Simulation summary

Task: estimate the HSE result for the Se(O) defect in monoclinic HfO₂ in #14 (charge +1, spin 1/2, on the O site with 3 Hf at a mean 2.08 Å, about C1 symmetry, nucleus: O with 4 Hf at 2.17 to 2.27 Å, 2.81 Å from the atom with the most spin) (remark: this charge is never the stable one).
Answer: ¹⁷O Fermi contact term -26.6 MHz, anisotropic ¹⁷O hyperfine coupling constant b (A∥ = a + 2b) -9.50 MHz, e²qQ/h for ¹⁷O -0.61 MHz, quadrupolar asymmetry parameter ηQ 0.37, Voronoi spin population of the atom 0.065 electrons and PAW-sphere s spin population of the atom 0.003 electrons